Compound, Space group, Theory, Remark, Result
CeGdCu2O2Te2, "P4mm, No. 99", DFT (r2SCAN), -, mean electron effective mass 1.70 electron masses
Zr4Au3In, "P4/mmm, No. 123", DFT (r2SCAN), -, states at the Fermi level per eV per atom of its element (Zr 4d) 1.07; states at the Fermi level per eV per atom of its element (Au 5d) 0.14; states at the Fermi level per eV per atom of its element (In 5s) 0.011; states at the Fermi level per eV per atom of its element (In 5p) 0.33
La8SnSb3Te4, R-3m, r²SCAN+rVV10, -, shear modulus 31.5 GPa; Young's modulus 79.8 GPa; Poisson ratio 0.27; density 6.33 g/cm³; hydrostatic bulk modulus 57.0 GPa; universal anisotropy index 2.1
HfNi2P2, P-3m1, DFT (r2SCAN), -, shear modulus 77.9 GPa; Young's modulus 203 GPa; Poisson ratio 0.31; density 8.43 g/cm³; hydrostatic bulk modulus 174 GPa; universal anisotropy index 0.23
Hf2RuB2, "P4/mbm, No. 127", DFT (r2SCAN), "metallic, and in good metals electrons carry most of the heat", bulk over shear modulus 1.35; longitudinal sound speed 6.06 km/s; transverse sound speed 3.70 km/s; mean sound speed 4.09 km/s; Debye temperature 521 K; minimum lattice thermal conductivity 1.4 W/(m K)
Sc5As4S, "Immm, No. 71", DFT (r2SCAN), -, mean Bader basin volume (Sc) 11.0 Å³; mean Bader basin volume (As) 29.6 Å³; mean Bader basin volume (S) 26.5 Å³
HgVTeO6, C2/c, DFT (r2SCAN), -, net magnetic moment 0.0 μB per atom
BaSr2Ga, "P4/mmm, No. 123", DFT (r2SCAN), -, states at the Fermi level 0.59 per eV per atom
BaZn2SnBi, "P4/nmm, No. 129", r²SCAN+rVV10, -, states at Fermi level with spin-orbit coupling 0.26 per eV per atom
Rh2Pt, Immm, DFT (r2SCAN), -, interband ε2 (0.5 eV) 106; interband ε2 (0.75 eV) 70; interband ε2 (1 eV) 58; interband ε2 (1.25 eV) 48; interband ε2 (1.5 eV) 41; interband ε2 (2 eV) 27
Pu7GeBr12, "R-3, No. 148", r²SCAN+U, -, mean Bader charge (Pu) 1.54 e; mean Bader charge (Ge) -1.92 e; mean Bader charge (Br) -0.74 e
Y2BiRuO8, "Cmmm, No. 65", DFT (r2SCAN), -, gap slope with pressure -0.7 meV/GPa; computed gap slope with log volume 0.11 eV; computed least direct gap slope with log volume 0.15 eV; log moment slope with log volume 0.79; hydrostatic bulk modulus 154 GPa
Hf2ZrSn, P4/mmm, DFT (r2SCAN), -, states at Fermi level with spin-orbit coupling 0.77 per eV per atom
LiCaSnN, "I4mm, No. 107", DFT (r2SCAN), -, colour CIELAB (L*) 69; colour CIELAB (a*) 16; colour CIELAB (b*) 6; colour CIELAB (C*) 17
YMg2Si2, "I4/mmm, No. 139", DFT (r2SCAN), -, mean interband ε2 from 800 to 2500 nm 23
MgPdAg, P63/mmc, DFT (r2SCAN), -, interband ε2 (3 eV) 8.2; interband ε2 (5 eV) 2.6
Cs2PtF6, "Fm-3m, No. 225", hybrid DFT (HSE06), -, computed least direct gap 5.04 eV; computed band gap with spin-orbit coupling 4.73 eV; computed least direct gap with spin-orbit coupling 4.75 eV
ZrTaMo, Imma, DFT (r2SCAN), -, unscreened plasma energy of free electrons 4.35 eV; least unscreened plasma energy over polarisations 3.86 eV; lowest plasmon 19.42 eV; sunlight absorbed by an opaque piece 37 %; daylight through a 10 nm film 12 %; width of hyperbolic range 0.00 eV
Fe2CoNiN, "P4/mmm, No. 123", DFT (r2SCAN), -, quadrupole coupling size (N) 0.048 MHz; highest NQR line (N) 0.036 MHz
ReF6, "Pnma, No. 62", r²SCAN+rVV10 shifted to the HSE06 gap, -, computed onset above band gap 0.03 eV; onset of direct absorption at 10 per μm 1.99 eV; direct absorption at 589 nm 12 per μm; efficiency of an ideal solar cell 0.5 μm thick by direct absorption 11.4 %
Sc5Te, "P4/mmm, No. 123", DFT (r2SCAN), -, nearest neighbours (Sc–Te) 3.11 Å; nearest neighbours (Sc–Sc) 3.12 Å
Sc8Ni2Pt, "C2/m, No. 12", DFT (r2SCAN), -, mean Bader basin volume (Sc) 13.9 Å³; mean Bader basin volume (Ni) 33.2 Å³; mean Bader basin volume (Pt) 41.5 Å³
Sr2Pt7GaP3, "I-4m2, No. 119", DFT (r2SCAN), -, elastic constant (C11) 210 GPa; elastic constant (C12) 120 GPa; elastic constant (C13) 129 GPa; elastic constant (C33) 227 GPa; elastic constant (C44) 70.1 GPa; elastic constant (C66) 18.4 GPa
CuNi3O6, Cmmm, r²SCAN+U, -, formation energy -0.8 eV per atom